DFT results

| Crystal | Symmetry | Case | Functional | Remark | Magnetization M [μB/atom] |
|---|---|---|---|---|---|
| HfMn6Sn6 | P6/mmm, #191 | - | GGA-PBE | - | 1.00 |
| MgGd2Ge2 | P4/mbm, #127 | uniaxially strained by +1.5% along [001], zero transverse strain | GGA-PBE | - | 2.83 |
| Mn3Pd3AsP2 | P-6, #174 | - | WC | - | 1.16 |
| BaSrCoNiO5 | Pmmm, #47 | (100) biaxial strain, ε = -4.5% | GGA-PBE | - | 0.41 |
| Fe3TlSe3 | P6_3/m, #176 | AFM, alternating (0001) planes | GGA-PBE | - | 0.00 |
| K2Bi2Fe2O7 | P-3m1 | - | PBE+U | - | 0.00 |
| Pd4Co2Si3 | Amm2, #38 | - | DFT-LDA | - | 0.00 |
| Sr2MnAlO6 | P4/mmm, #123 | at the lattice parameters of Sr2MnFeO6 | GGA-PBEsol | - | 0.23 |
| TaMn2 Laves phase | - | (10-10) biaxial strain, ε = -3% | revTPSS | doubtful | 0.20 |
| Sr2RuTaO6 | P4/mmm, #123 | - | SCAN | - | 0.11 |
| MnBi2Se4 | - | ultrathin sheet | GGA-PBEsol | - | 0.71 |
| Ti4CrAlN2 | P-6m2, #187 | - | WC | - | 0.30 |